Calculated properties

the first transition state in the aqueous cleavage of the Sc-O bond of ScCl2(H2O)-OSc(OH)2(H2O) (a cluster model of Sc2O3) by HF, 3 further explicit waters, etchant at 1 mol/L, a path on which the metal first binds the new group; at this point: Sc-F forms by ωB97M-V/SMD//B3LYP-D4 => Sc-O Wiberg bond order (bond to the leaving group) 0.47, central Sc atomic charge (IAO) 1.17 e, leaving O atom charge (IAO) -0.82 e, Wiberg bond order of the Sc–F bond being formed 0.10